Calculated properties

Compound & Theory & Result \\
\hline
GaP, doped with 10^17.9 cm⁻³ Be, grown at 725 °C with anion share 0.5 and 10^−1.5 bar of hydrogen, annealed at 375 °C & VASP (PBEsol with hybrid band edges) & log₁₀ of the hole density in cm⁻³ 17.82; log10 of the compensating charge concentration in cm⁻³ 14.88; dopant chemical potential relative to saturation -0.368 eV \\
GaSe:Cd (N_Cd = 10^18 cm⁻³, T$_{growth}$ = 800 °C, anion share = 0.5) & VASP (PBEsol) & log₁₀ of the hole density in cm⁻³ 17.62; dopant chemical potential relative to saturation -0.231 eV \\
AlP–InP alloy (47% InP) doped with Be to 10^16.9 cm⁻³, grown at 720 °C, anion share 0.9 and a hydrogen partial pressure of 10^−1 bar, with a post-growth anneal at 550 °C & VASP (PBEsol) & log₁₀ of the hole density in cm⁻³ 16.87; acceptor binding energy 0.0587 eV; dopant chemical potential relative to saturation -0.185 eV \\
GaAs grown in a hydrogen ambient (10^−1 bar, 1000 °C, anion share 0.65) with Be at a doping level of 10^20.7 cm⁻³ and given a post-growth anneal at 550 °C & HSE (33% exact exchange) defect energies in mass action & log₁₀ of the hole density in cm⁻³ 20.46; dopant chemical potential relative to saturation 0.213 eV \\